Computed values

With HSE06, we obtain for Ge on Si's site next to P on Si's site in alpha-quartz SiO2 in P3221 (charge 0, spin 1/2, about C1 symmetry, nucleus: O with 1 P at 1.49 Å and 1 Ge at 2.12 Å, 2.12 Å from the atom with the most spin) (remark: this charge is never the stable one) a p contribution to the site's PAW-sphere spin magnetisation of 0.100 electrons. Calculations on N_O–Al_Hf in monoclinic HfO2 in P21/c, monoclinic (charge +1, spin 1/2, on the O site with 3 Hf at a mean 2.08 Å, about C1 symmetry, nucleus: O with 1 N at 1.37 Å and 2 Hf at 2.06 to 2.18 Å, 1.37 Å from the atom with the most spin) with HSE06 (remark: this charge is never the stable one) yield a p contribution to the site's PAW-sphere spin magnetisation of 0.125 electrons. With HSE06, we obtain for Si on N's site next to a vacancy of N in beta-Si3N4 in P63/m (charge -1, spin 1/2, on the N site with 3 Si at a mean 1.74 Å and the N site with 3 Si at a mean 1.74 Å, about C1 symmetry, nucleus: N with 3 Si at 1.72 to 1.77 Å, 1.77 Å from the atom with the most spin) (remark: this charge is never the stable one) a p contribution to the site's PAW-sphere spin magnetisation of 0.040 electrons.